Relaxed structures from a DFT study of an O vacancy near the interface of GeO2 on Ge(001)

They can include metastable forms and reference structures, such as a clean host or a free molecule. Learned potentials proposed many of the starting structures, and made any amorphous part.

A reaction's end (Ge124H7O62, charge +1), relaxed in r2SCAN:
193
Lattice="11.3532 0 0 0 11.3532 0 0.4811 -0.3806 28.5721" pbc="T T T"
O 5.029 4.797 0.092
H 4.367 9.288 0.069
O 5.788 0.549 0.576
O 3.159 2.82 0.811
O 8.574 8.232 0.77
H 11.151 5.418 1.005
Ge 7.201 1.372 1.308
Ge 2.036 7.456 1.308
Ge 9.754 9.487 1.279
Ge 1.981 1.647 1.467
Ge 4.281 4.022 1.502
Ge 10.19 4.357 1.538
Ge 3.879 9.185 1.496
Ge 7.455 7.121 1.66
Ge 0.19 8.423 2.649
Ge 8.611 11.201 2.637
Ge 2.956 5.636 2.742
Ge 3.071 11.187 2.727
Ge 0.191 2.754 2.768
Ge 5.915 2.793 2.831
Ge 5.746 8.365 2.868
Ge 8.751 5.604 3.023
Ge 10.08 1.266 4.091
Ge 4.508 1.263 4.173
Ge 1.567 4.206 4.198
Ge 1.532 9.886 4.153
Ge 7.205 9.871 4.172
Ge 7.27 4.173 4.312
Ge 4.407 6.91 4.278
Ge 10.227 7.059 4.26
Ge 3.04 2.735 5.539
Ge 8.722 2.699 5.601
Ge 2.973 8.428 5.581
Ge 8.695 8.469 5.571
Ge 0.128 11.264 5.595
Ge 0.217 5.6 5.683
Ge 5.83 5.551 5.712
Ge 5.877 11.265 5.668
Ge 1.591 1.341 6.97
Ge 10.121 4.151 7.029
Ge 7.29 7.035 7.009
Ge 4.419 9.829 7.017
Ge 10.086 9.854 7.049
Ge 7.307 1.322 7.066
Ge 4.416 4.11 7.071
Ge 1.622 7.016 7.079
Ge 3.001 -0.082 8.401
Ge 0.207 2.746 8.433
Ge 8.69 5.595 8.413
Ge 5.863 8.429 8.438
Ge 8.703 -0.087 8.496
Ge 5.87 2.726 8.471
Ge 3.032 5.577 8.481
Ge 0.164 8.422 8.457
Ge 7.289 4.192 9.848
Ge 1.611 9.848 9.839
Ge 4.42 1.308 9.854
Ge 10.157 1.336 9.875
Ge 1.602 4.153 9.889
Ge 4.476 6.999 9.876
Ge 10.09 6.992 9.871
Ge 7.262 9.843 9.893
Ge 8.741 2.802 11.242
Ge 0.22 -0.105 11.277
Ge 5.813 -0.1 11.289
Ge 3.045 2.738 11.3
Ge 5.876 5.573 11.299
Ge 11.515 5.573 11.28
Ge 3.05 8.446 11.255
Ge 8.681 8.417 11.307
Ge 7.262 1.401 12.575
Ge 1.617 7.012 12.623
Ge 1.648 1.286 12.711
Ge 4.461 4.164 12.735
Ge 7.255 6.996 12.739
Ge 10.15 9.839 12.689
Ge 10.129 4.17 12.752
Ge 4.416 9.844 12.761
Ge 8.665 -0.011 13.937
Ge 0.238 2.692 14.103
Ge 5.925 2.745 14.126
Ge 2.982 5.599 14.076
Ge 0.261 8.403 14.094
Ge 3.032 -0.087 14.237
Ge 8.708 5.626 14.159
Ge 5.804 8.398 14.174
Ge 10.097 1.28 15.443
Ge 7.341 9.885 15.363
Ge 1.65 4.126 15.505
Ge 10.222 6.99 15.54
Ge 4.586 1.279 15.593
Ge 7.305 4.195 15.582
Ge 4.276 7.014 15.61
Ge 1.575 9.818 15.664
Ge 9.195 8.936 16.605
Ge 3.406 3.019 16.849
Ge 9.014 2.96 16.838
Ge 10.937 10.763 16.764
Ge 6.056 -0.168 16.941
Ge 11.408 5.326 16.893
Ge 5.652 5.468 16.878
Ge 2.965 8.475 17.217
O 10.161 4.172 17.408
O 4.504 4.263 17.52
H 6.939 0.696 17.842
H 0.669 5.8 18.195
O 6.382 6.426 18.192
O 8.409 8.696 18.191
O 2.77 2.251 18.314
O 11.115 0.049 18.441
O 8.562 2.218 18.396
Ge 4.702 9.738 18.373
O 2.012 7.769 18.662
O 3.736 10.914 19.301
O 6.655 3.882 19.529
O 10.663 7.481 19.596
O 5.463 8.732 19.639
Ge 9.124 8.367 19.742
Ge 6.296 7.199 19.757
Ge 0.822 8.398 19.775
Ge 2.593 2.863 19.93
Ge 8.196 3.079 19.861
O 0.934 3.401 19.998
Ge 11.13 10.595 19.982
O 3.693 4.187 20.257
O 9.497 4.155 20.339
O 7.875 7.45 20.52
O 9.569 9.911 20.478
Ge 5.381 4.377 20.657
Ge 3.917 0.178 20.912
O 5.537 6.102 20.913
O 0.408 0.373 21.114
O 2.897 1.576 21.075
Ge 11.032 3.855 21.114
O 7.977 1.925 21.152
O 5.573 0.588 21.302
O 1.206 7.9 21.642
O 11.535 5.412 21.702
O 3.434 10.184 21.932
Ge 6.488 1.874 22.068
O 5.732 3.457 22.106
H 1.841 8.508 22.073
O 10.848 2.721 22.42
O 5.66 8.367 22.569
Ge 11.314 1.055 22.665
Ge 0.42 6.656 22.838
Ge 4.431 9.475 23.191
O 10.007 0.102 23.263
O 10.306 7.397 23.429
O 3.414 2.797 23.643
O 6.89 1.533 23.715
O 7.643 6.321 23.704
O 1.301 0.945 23.775
Ge 6.08 7.126 23.768
H 3.97 3.482 24.032
O 4.633 6.104 23.974
O 1.668 6.277 23.973
O 3.161 8.57 24.003
O 5.008 10.794 24.163
Ge 6.545 0.106 24.645
Ge 2.117 2.224 24.649
Ge 9.171 6.646 24.591
Ge 3.189 6.924 24.61
O 7.911 10.366 24.595
Ge 9.515 -0.285 24.905
O 0.987 3.535 24.876
O 10.11 5.226 25.002
O 6.003 8.203 25.159
O 10.501 9.739 25.459
H 9.495 0.906 25.839
Ge 11.249 4.297 25.989
O 8.715 7.607 25.982
O 2.799 1.55 26.105
O 6.405 0.683 26.287
O 3.108 6.73 26.333
O 1.68 10.216 26.441
Ge 7.073 8.002 26.521
O 10.371 3.01 26.788
O 0.469 7.728 26.849
Ge 11.515 9.443 26.839
Ge 2.651 0.139 27.11
O 0.861 5.116 27.201
O 6.386 6.597 27.276
O 4.196 10.731 27.431
Ge 1.726 6.645 27.459
O 6.924 9.463 27.461
O 8.157 4.399 27.64
Ge 5.931 10.933 27.55
Ge 9.354 3.235 28.221
O 10.76 9.911 28.349
Ge 6.954 5.412 28.448
O 8.568 1.675 28.497
O 1.784 0.584 28.558

A reaction's end (Ge124H7O62, charge +1), relaxed in r2SCAN:
193
Lattice="11.3532 0 0 0 11.3532 0 0.4811 -0.3806 28.5721" pbc="T T T"
O 5 4.828 0.112
H 4.336 9.301 0.061
O 5.771 0.568 0.567
O 3.157 2.823 0.827
O 8.584 8.23 0.783
H 11.14 5.416 1.001
Ge 7.196 1.358 1.306
Ge 2.029 7.434 1.297
Ge 9.766 9.471 1.319
Ge 1.975 1.645 1.461
Ge 4.277 4.025 1.516
Ge 10.178 4.354 1.53
Ge 3.861 9.173 1.491
Ge 7.452 7.116 1.649
Ge 8.599 11.188 2.647
Ge 0.194 8.395 2.665
Ge 3.058 11.178 2.722
Ge 0.179 2.75 2.76
Ge 5.914 2.784 2.829
Ge 2.945 5.632 2.752
Ge 5.737 8.357 2.855
Ge 8.742 5.599 3.021
Ge 10.07 1.261 4.088
Ge 4.497 1.255 4.166
Ge 1.553 4.196 4.197
Ge 1.525 9.876 4.155
Ge 7.19 9.859 4.173
Ge 7.263 4.167 4.31
Ge 4.4 6.908 4.276
Ge 10.217 7.043 4.269
Ge 3.026 2.725 5.534
Ge 8.712 2.691 5.599
Ge 2.966 8.422 5.582
Ge 8.682 8.458 5.57
Ge 0.116 11.255 5.59
Ge 5.819 5.544 5.708
Ge 0.204 5.583 5.687
Ge 5.861 11.256 5.665
Ge 1.578 1.33 6.967
Ge 10.107 4.138 7.031
Ge 7.277 7.026 7.008
Ge 4.406 9.822 7.018
Ge 10.074 9.847 7.045
Ge 7.293 1.313 7.061
Ge 4.402 4.102 7.065
Ge 1.611 7.006 7.074
Ge 2.988 -0.089 8.399
Ge 0.191 2.731 8.433
Ge 8.675 5.583 8.41
Ge 5.848 8.419 8.437
Ge 8.688 -0.096 8.491
Ge 5.855 2.717 8.465
Ge 3.018 5.567 8.477
Ge 0.151 8.413 8.45
Ge 7.27 4.184 9.842
Ge 1.596 9.839 9.831
Ge 4.408 1.3 9.852
Ge 10.134 1.327 9.877
Ge 1.587 4.14 9.882
Ge 4.46 6.988 9.874
Ge 10.076 6.981 9.862
Ge 7.248 9.835 9.887
Ge 8.714 2.796 11.243
Ge 3.033 8.439 11.248
Ge 0.203 -0.117 11.269
Ge 5.802 -0.108 11.288
Ge 3.032 2.731 11.296
Ge 5.859 5.56 11.299
Ge 11.496 5.557 11.268
Ge 8.66 8.4 11.296
Ge 7.231 1.404 12.589
Ge 1.604 6.991 12.604
Ge 1.632 1.275 12.699
Ge 4.444 4.155 12.739
Ge 10.104 4.165 12.746
Ge 7.237 6.985 12.737
Ge 10.128 9.821 12.67
Ge 4.407 9.831 12.754
Ge 8.65 -0.024 13.919
Ge 11.58 2.691 14.082
Ge 2.974 5.601 14.072
Ge 11.582 8.367 14.065
Ge 3.024 -0.093 14.219
Ge 5.881 2.736 14.157
Ge 8.681 5.614 14.164
Ge 5.784 8.379 14.175
Ge 7.308 9.895 15.345
Ge 10.072 1.292 15.418
Ge 1.629 4.129 15.481
Ge 10.206 6.972 15.546
Ge 4.536 1.262 15.634
Ge 7.264 4.201 15.598
Ge 4.251 7.013 15.628
Ge 1.586 9.767 15.6
Ge 9.146 8.917 16.582
Ge 10.948 10.719 16.631
Ge 8.971 2.944 16.825
Ge 3.322 3.005 16.881
Ge 11.39 5.301 16.892
Ge 5.605 5.459 16.914
Ge 6.021 -0.191 16.953
Ge 2.919 8.459 17.242
O 10.171 4.108 17.376
O 4.472 4.214 17.514
H 6.901 0.675 17.854
O 8.329 8.717 18.147
H 0.653 5.733 18.206
O 6.296 6.438 18.232
O 11.406 -0.061 18.448
O 8.561 2.163 18.371
O 2.527 2.364 18.357
Ge 4.64 9.755 18.399
H 0.697 0.671 18.474
O 1.97 7.709 18.63
O 3.714 10.989 19.298
O 6.719 3.895 19.528
O 10.58 7.45 19.464
Ge 9.1 8.395 19.676
O 5.394 8.752 19.664
Ge 8.233 3.037 19.848
Ge 6.262 7.24 19.792
Ge 0.828 8.121 19.895
Ge 2.615 2.964 20.009
Ge 11.325 10.376 20.111
O 3.802 4.22 20.206
O 1.045 3.662 20.275
O 9.572 4.072 20.261
O 9.62 9.971 20.3
O 7.849 7.543 20.512
Ge 5.469 4.396 20.68
Ge 3.932 0.222 20.931
O 0.511 0.366 21.035
O 5.599 6.115 20.97
O 2.931 1.64 21.096
O 8.007 1.896 21.142
O 5.598 0.638 21.244
Ge 10.978 3.838 21.272
O 1.242 7.568 21.505
O 3.437 10.248 21.942
Ge 6.526 1.875 22.071
O 5.795 3.468 22.121
O 11.025 5.285 22.193
O 10.738 2.534 22.394
Ge 11.415 0.955 22.64
O 5.646 8.409 22.571
Ge 0.446 6.689 22.823
O 10.233 -0.171 23.2
Ge 4.399 9.501 23.2
O 10.427 7.521 23.573
O 1.425 0.964 23.716
O 6.941 1.53 23.709
O 3.421 2.926 23.669
O 7.697 6.425 23.686
Ge 6.113 7.187 23.773
O 1.72 6.256 23.936
O 4.679 6.148 23.988
H 3.967 3.598 24.095
O 3.216 8.634 24.143
O 5.035 10.842 24.12
O 7.959 10.37 24.517
Ge 6.582 0.091 24.624
Ge 2.134 2.274 24.642
Ge 9.224 6.713 24.603
Ge 3.203 6.945 24.594
Ge 9.57 -0.309 24.829
O 0.904 3.495 24.838
O 10.029 5.239 25.097
O 6.05 8.264 25.168
H 9.565 1.003 25.588
O 10.419 9.748 25.608
Ge 11.224 4.305 25.978
O 8.731 7.609 26.033
O 2.812 1.593 26.098
O 6.467 0.649 26.275
O 3.119 6.708 26.322
O 1.659 10.272 26.415
Ge 7.092 8.006 26.537
O 10.373 3.006 26.801
O 0.495 7.748 26.889
Ge 11.537 9.462 26.892
Ge 2.661 0.169 27.086
O 0.875 5.102 27.178
O 6.377 6.599 27.271
Ge 1.743 6.627 27.438
O 4.204 10.752 27.403
O 6.921 9.449 27.508
Ge 5.942 10.927 27.541
O 8.113 4.353 27.653
Ge 9.344 3.221 28.217
Ge 6.941 5.412 28.437
O 10.85 9.917 28.439
O 1.797 0.604 28.54
O 8.592 1.646 28.512

A reaction's end (Ge124H7O62, charge +1), relaxed in r2SCAN:
193
Lattice="11.3532 0 0 0 11.3532 0 0.4811 -0.3806 28.5721" pbc="T T T"
O 5.019 4.81 0.103
H 4.358 9.28 0.065
O 5.782 0.573 0.584
O 3.162 2.821 0.822
O 8.579 8.226 0.781
H 11.151 5.421 1.025
Ge 7.207 1.372 1.312
Ge 2.033 7.443 1.299
Ge 9.761 9.474 1.3
Ge 1.975 1.648 1.457
Ge 4.283 4.023 1.511
Ge 10.186 4.354 1.535
Ge 3.871 9.172 1.492
Ge 7.455 7.113 1.662
Ge 8.607 11.192 2.642
Ge 2.95 5.632 2.746
Ge 0.193 8.404 2.657
Ge 3.062 11.179 2.715
Ge 0.184 2.748 2.764
Ge 5.918 2.789 2.835
Ge 5.741 8.356 2.863
Ge 8.747 5.595 3.026
Ge 10.075 1.259 4.09
Ge 4.498 1.256 4.164
Ge 1.559 4.198 4.196
Ge 1.528 9.879 4.151
Ge 7.196 9.862 4.171
Ge 7.266 4.168 4.317
Ge 4.402 6.906 4.278
Ge 10.222 7.046 4.265
Ge 3.03 2.726 5.535
Ge 8.716 2.689 5.601
Ge 2.968 8.422 5.58
Ge 8.686 8.46 5.569
Ge 0.12 11.255 5.591
Ge 5.821 5.545 5.712
Ge 0.21 5.587 5.685
Ge 5.865 11.257 5.662
Ge 1.581 1.332 6.967
Ge 10.112 4.139 7.029
Ge 7.28 7.028 7.009
Ge 4.41 9.821 7.016
Ge 10.076 9.846 7.045
Ge 7.296 1.311 7.061
Ge 4.405 4.102 7.068
Ge 1.614 7.006 7.076
Ge 2.989 -0.091 8.396
Ge 0.195 2.733 8.435
Ge 8.68 5.584 8.408
Ge 5.851 8.42 8.439
Ge 8.69 -0.098 8.493
Ge 5.859 2.716 8.465
Ge 3.02 5.566 8.48
Ge 0.153 8.412 8.45
Ge 4.408 1.299 9.847
Ge 7.275 4.182 9.84
Ge 1.597 9.839 9.831
Ge 10.14 1.325 9.877
Ge 1.59 4.141 9.888
Ge 4.46 6.991 9.877
Ge 10.08 6.981 9.862
Ge 7.25 9.832 9.891
Ge 8.72 2.793 11.24
Ge 0.207 -0.119 11.274
Ge 5.795 -0.111 11.283
Ge 3.034 2.724 11.297
Ge 5.862 5.559 11.293
Ge 11.501 5.562 11.274
Ge 3.029 8.44 11.254
Ge 8.671 8.4 11.299
Ge 7.23 1.396 12.572
Ge 1.597 7.003 12.622
Ge 1.637 1.268 12.708
Ge 4.444 4.154 12.731
Ge 10.113 4.161 12.744
Ge 7.243 6.98 12.729
Ge 10.136 9.821 12.681
Ge 4.395 9.838 12.758
Ge 8.645 -0.024 13.908
Ge 5.887 2.729 14.136
Ge 11.584 2.686 14.085
Ge 2.97 5.594 14.068
Ge 11.588 8.381 14.104
Ge 8.687 5.606 14.157
Ge 5.788 8.383 14.152
Ge 3.017 -0.098 14.25
Ge 7.311 9.881 15.331
Ge 10.085 1.263 15.403
Ge 1.643 4.115 15.49
Ge 4.548 1.277 15.631
Ge 7.287 4.168 15.578
Ge 4.282 6.996 15.599
Ge 10.189 6.965 15.554
Ge 1.575 9.78 15.675
Ge 9.159 8.936 16.57
Ge 10.908 10.727 16.7
Ge 8.995 2.915 16.813
Ge 6.043 -0.183 16.928
Ge 3.365 3.031 16.895
Ge 11.386 5.287 16.878
Ge 5.649 5.451 16.88
Ge 2.99 8.443 17.224
O 10.153 4.116 17.378
O 4.486 4.269 17.54
H 6.937 0.672 17.824
H 0.651 5.723 18.194
O 6.402 6.437 18.167
O 8.404 8.881 18.199
O 10.987 0.031 18.396
O 8.548 2.155 18.364
O 2.627 2.361 18.361
Ge 4.712 9.737 18.386
O 2.112 7.655 18.68
O 3.778 10.948 19.295
O 10.675 7.578 19.354
O 6.687 3.855 19.521
O 5.498 8.734 19.638
Ge 6.319 7.195 19.742
Ge 9.136 8.394 19.692
Ge 8.217 3.028 19.834
Ge 0.932 8.018 19.888
H 0.902 9.695 19.914
Ge 2.595 2.911 20.014
Ge 10.952 10.813 20.007
O 9.539 4.082 20.248
O 1.02 3.611 20.251
O 3.772 4.17 20.299
O 7.928 7.433 20.461
O 9.64 9.838 20.593
Ge 5.454 4.372 20.684
Ge 3.942 0.197 20.921
O 5.598 6.1 20.91
O 11.57 0.645 21.054
O 2.857 1.55 21.075
O 8.027 1.884 21.14
O 5.593 0.662 21.249
Ge 10.969 3.912 21.235
O 1.226 7.772 21.574
O 11.079 5.499 21.89
O 3.458 10.217 21.931
Ge 6.546 1.874 22.081
O 5.843 3.481 22.139
O 10.74 2.792 22.548
O 5.658 8.39 22.586
Ge 11.258 1.14 22.729
Ge 0.438 6.757 22.822
Ge 4.401 9.479 23.202
O 10.028 0.077 23.288
O 3.42 2.852 23.623
O 10.407 7.54 23.582
O 1.311 1 23.738
O 6.951 1.505 23.716
O 7.697 6.413 23.71
Ge 6.11 7.171 23.795
O 1.717 6.251 23.888
H 3.978 3.533 24.018
O 4.675 6.128 23.984
O 3.217 8.612 24.146
O 5.014 10.827 24.127
Ge 6.55 0.088 24.648
Ge 2.137 2.262 24.64
Ge 9.224 6.716 24.62
Ge 3.196 6.922 24.588
O 7.919 10.349 24.61
Ge 9.505 -0.278 24.936
O 1.002 3.558 24.897
O 10.082 5.246 25.041
O 6.035 8.243 25.19
O 10.485 9.77 25.526
H 9.467 0.944 25.827
Ge 11.236 4.316 25.99
O 8.739 7.62 26.046
O 2.839 1.55 26.067
O 6.412 0.674 26.288
O 3.095 6.659 26.308
O 1.685 10.238 26.44
Ge 7.094 8.015 26.552
O 10.367 3.011 26.779
O 0.491 7.742 26.852
Ge 11.536 9.455 26.866
Ge 2.663 0.159 27.097
O 0.827 5.121 27.229
O 6.385 6.609 27.294
Ge 1.732 6.632 27.446
O 6.93 9.469 27.507
O 4.198 10.748 27.453
O 8.139 4.379 27.644
Ge 5.936 10.938 27.562
Ge 9.355 3.231 28.213
Ge 6.952 5.41 28.448
O 10.807 9.908 28.394
O 1.782 0.63 28.529
O 8.586 1.664 28.506

A reaction's end (Ge124H7O62, charge +1), relaxed in r2SCAN:
193
Lattice="11.3532 0 0 0 11.3532 0 0.4811 -0.3806 28.5721" pbc="T T T"
O 1.344 0.894 0.014
O 4.991 4.821 0.101
H 4.304 9.341 0.057
O 5.773 0.566 0.549
O 3.148 2.813 0.819
O 8.575 8.218 0.768
H 11.143 5.413 0.993
Ge 7.191 1.355 1.308
Ge 2.021 7.438 1.296
Ge 9.749 9.475 1.285
Ge 1.984 1.632 1.482
Ge 4.267 4.02 1.508
Ge 10.182 4.352 1.527
Ge 3.854 9.182 1.493
Ge 7.445 7.111 1.647
Ge 8.595 11.184 2.643
Ge 2.94 5.63 2.748
Ge 0.185 8.409 2.65
Ge 0.18 2.748 2.762
Ge 5.907 2.785 2.827
Ge 5.733 8.358 2.85
Ge 3.064 11.178 2.751
Ge 8.742 5.597 3.017
Ge 10.067 1.259 4.088
Ge 4.503 1.259 4.182
Ge 1.552 4.196 4.2
Ge 1.517 9.876 4.161
Ge 7.188 9.857 4.174
Ge 7.261 4.168 4.308
Ge 4.396 6.909 4.273
Ge 10.214 7.051 4.262
Ge 3.027 2.73 5.543
Ge 8.71 2.693 5.601
Ge 2.963 8.422 5.585
Ge 8.681 8.459 5.574
Ge 0.113 11.258 5.597
Ge 5.819 5.548 5.707
Ge 0.203 5.591 5.686
Ge 5.868 11.258 5.674
Ge 1.577 1.334 6.973
Ge 10.107 4.143 7.033
Ge 7.275 7.028 7.015
Ge 4.405 9.824 7.022
Ge 7.297 1.317 7.07
Ge 4.405 4.109 7.071
Ge 1.611 7.008 7.08
Ge 10.072 9.849 7.052
Ge 2.987 -0.086 8.408
Ge 0.192 2.738 8.438
Ge 8.677 5.588 8.418
Ge 5.848 8.425 8.445
Ge 8.691 -0.09 8.502
Ge 5.859 2.724 8.473
Ge 3.02 5.573 8.486
Ge 0.153 8.418 8.458
Ge 1.594 9.845 9.845
Ge 4.411 1.306 9.857
Ge 10.14 1.333 9.887
Ge 1.589 4.146 9.89
Ge 7.275 4.188 9.855
Ge 4.459 6.997 9.886
Ge 10.08 6.988 9.872
Ge 7.25 9.841 9.896
Ge 0.202 -0.112 11.288
Ge 5.805 -0.099 11.294
Ge 3.033 2.733 11.303
Ge 8.724 2.8 11.257
Ge 5.863 5.572 11.307
Ge 11.503 5.566 11.279
Ge 3.032 8.447 11.266
Ge 8.67 8.412 11.307
Ge 7.245 1.401 12.598
Ge 1.596 7.006 12.629
Ge 1.636 1.28 12.714
Ge 4.444 4.163 12.74
Ge 7.247 6.997 12.744
Ge 10.128 9.83 12.7
Ge 10.118 4.172 12.759
Ge 4.408 9.848 12.765
Ge 8.65 -0.017 13.957
Ge 5.895 2.748 14.144
Ge 11.586 2.694 14.103
Ge 2.974 5.606 14.08
Ge 11.582 8.383 14.105
Ge 3.023 -0.087 14.242
Ge 8.696 5.629 14.17
Ge 5.799 8.403 14.175
Ge 10.098 1.279 15.446
Ge 7.308 9.895 15.393
Ge 1.639 4.135 15.502
Ge 4.55 1.29 15.622
Ge 7.288 4.2 15.586
Ge 4.281 7.021 15.61
Ge 10.19 6.988 15.585
Ge 1.578 9.787 15.645
Ge 9.187 8.977 16.619
Ge 10.959 10.745 16.727
Ge 8.987 2.944 16.82
Ge 3.38 3.047 16.876
Ge 11.387 5.302 16.903
Ge 5.655 5.49 16.897
Ge 6.008 -0.161 16.969
Ge 2.951 8.442 17.219
O 10.141 4.142 17.399
O 4.51 4.274 17.524
H 6.89 0.697 17.875
H 0.656 5.715 18.219
O 6.372 6.493 18.206
O 8.48 8.972 18.285
O 8.525 2.191 18.366
O 2.692 2.345 18.355
Ge 4.63 9.766 18.402
O 11.133 -0.107 18.461
O 2.03 7.625 18.606
O 3.655 10.937 19.335
O 6.703 3.932 19.541
O 10.61 7.433 19.472
Ge 9.133 8.326 19.74
O 5.43 8.779 19.665
Ge 8.214 3.06 19.841
Ge 6.253 7.247 19.782
Ge 0.893 8.078 19.854
Ge 11.544 10.394 19.906
Ge 2.629 2.965 19.98
O 1.028 3.628 20.169
O 3.763 4.265 20.241
O 9.545 4.095 20.294
O 7.851 7.512 20.537
O 9.798 9.828 20.619
Ge 5.438 4.413 20.682
Ge 3.903 0.226 20.939
O 0.731 0.21 21.04
O 5.579 6.136 20.96
O 2.957 1.68 21.115
O 7.974 1.9 21.12
O 5.581 0.622 21.247
Ge 10.998 3.785 21.214
O 1.242 7.541 21.483
H 9.689 10.067 21.579
O 3.418 10.272 21.983
Ge 6.496 1.881 22.055
O 5.759 3.471 22.119
O 11.133 5.165 22.227
O 10.759 2.405 22.252
Ge 11.476 0.858 22.549
O 5.64 8.421 22.576
Ge 0.451 6.644 22.794
O 10.231 -0.296 23.011
Ge 4.397 9.513 23.215
O 10.386 7.467 23.477
O 6.945 1.532 23.687
O 3.383 2.82 23.686
O 7.674 6.413 23.671
O 1.33 0.888 23.789
Ge 6.096 7.189 23.773
O 4.66 6.157 23.985
O 1.702 6.28 23.954
H 3.906 3.523 24.091
O 5.05 10.844 24.138
O 3.218 8.647 24.162
O 7.982 10.359 24.414
Ge 6.609 0.088 24.601
Ge 9.209 6.694 24.573
Ge 3.191 6.957 24.605
Ge 2.071 2.226 24.663
Ge 9.608 10.999 24.693
O 0.869 3.479 24.806
O 10.014 5.231 25.084
O 6.057 8.266 25.167
H 9.665 1.01 25.352
O 10.483 9.743 25.5
Ge 11.208 4.293 25.965
O 8.744 7.633 25.985
O 2.716 1.584 26.147
O 6.562 0.615 26.262
O 3.108 6.714 26.33
O 1.681 10.211 26.442
Ge 7.106 7.992 26.53
O 10.361 2.992 26.788
O 0.461 7.722 26.871
Ge 11.523 9.439 26.857
Ge 2.662 0.13 27.105
O 0.875 5.085 27.154
O 6.403 6.57 27.24
O 4.241 10.76 27.325
Ge 1.723 6.619 27.436
O 6.938 9.429 27.51
Ge 5.973 10.917 27.524
O 8.112 4.336 27.657
Ge 9.348 3.208 28.218
Ge 6.94 5.397 28.437
O 10.771 9.907 28.368
O 8.6 1.634 28.518
